First-principles data

Imm2 SrSi6N8 (100) with a Fm-3m CdO (100) overlayer
functional: r2SCAN+rVV10 with HSE06 band edges
VBO (CdO − SrSi6N8): -0.467 eV
CBO (CdO − SrSi6N8): -4.03 eV

P41212 SiO2 (001) with a Fd-3m MgSc2S4 (100) overlayer
functional: r2SCAN+rVV10 with HSE06 band edges
VBO (MgSc2S4 − SiO2): 2.70 eV
CBO (MgSc2S4 − SiO2): -2.25 eV

Cmcm Ta3N5 (001) with a R-3m RbTmO2 (10-14) overlayer
functional: r2SCAN+rVV10 with HSE06 band edges
remark: 4f levels left out
VBO (RbTmO2 − Ta3N5): -2.14 eV
CBO (RbTmO2 − Ta3N5): 0.745 eV

Ibam SiS2 (010) with a Fm-3m NaCl (100) overlayer
functional: r2SCAN+rVV10 with HSE06 band edges
VBO (NaCl − SiS2): -0.562 eV
CBO (NaCl − SiS2): 2.25 eV

Pnma ThS2 (001) with a F-43m ZnS (111)B overlayer, fit 2
functional: r2SCAN+rVV10 with HSE06 band edges
VBO (ZnS − ThS2): -0.280 eV
CBO (ZnS − ThS2): 1.48 eV

Fm-3m MgS(100) on F-43m ZnS(100), fit 2
functional: r2SCAN+rVV10 with HSE06 band edges
VBO (MgS − ZnS): -0.413 eV
CBO (MgS − ZnS): 0.0172 eV

Fm-3m K2SiF6(111) on C2/m In2Ge2O7(110)
functional: r2SCAN+rVV10 with HSE06 band edges
VBO (K2SiF6 − In2Ge2O7): -2.10 eV
CBO (K2SiF6 − In2Ge2O7): 4.22 eV

P63mc GaN(10-10) on C2/m AlNbO4(001)
functional: r2SCAN+rVV10 with HSE06 band edges
VBO (GaN − AlNbO4): 2.30 eV
CBO (GaN − AlNbO4): 0.386 eV

Pnnm FeAs2 (101) with a F-43m AlSb (100) overlayer
functional: r2SCAN+rVV10 with HSE06 band edges
VBO (AlSb − FeAs2): 0.265 eV
CBO (AlSb − FeAs2): 0.496 eV

Fm-3m SrF2(111) on P4/nmm Ba2OTe(001), fit 2
functional: r2SCAN+rVV10 with HSE06 band edges
VBO (SrF2 − Ba2OTe): -5.19 eV
CBO (SrF2 − Ba2OTe): 1.47 eV

F-43m AlAs(110) on I-42d CuGaSe2(110)
functional: r2SCAN+rVV10 with HSE06 band edges
VBO (AlAs − CuGaSe2): -0.118 eV
CBO (AlAs − CuGaSe2): 0.498 eV

Pcca BiGaO3 (100) with a Fm-3m LiCl (100) overlayer
functional: r2SCAN+rVV10 with HSE06 band edges
VBO (LiCl − BiGaO3): -0.944 eV
CBO (LiCl − BiGaO3): 4.01 eV

F-43m GaSb (100) with a Fm-3m KCl (100) overlayer
functional: r2SCAN+rVV10 with HSE06 band edges
VBO (KCl − GaSb): -4.21 eV
CBO (KCl − GaSb): 1.77 eV

P63/mmc MoSe2 (0001) with a P-3m1 SnSe2 (0001) overlayer
functional: r2SCAN+rVV10 with HSE06 band edges
VBO (SnSe2 − MoSe2): -0.862 eV
CBO (SnSe2 − MoSe2): -0.995 eV

Fm-3m Li2S(111) on F-43m GaP(111)B, fit 2
functional: r2SCAN+rVV10 with HSE06 band edges
VBO (Li2S − GaP): -2.07 eV
CBO (Li2S − GaP): 0.0393 eV

Pnma NdBO3 (011) with a C2/m Ga2O3 (100) overlayer
functional: r2SCAN+rVV10 with HSE06 band edges
remark: 4f levels left out
VBO (Ga2O3 − NdBO3): -0.944 eV
CBO (Ga2O3 − NdBO3): -3.20 eV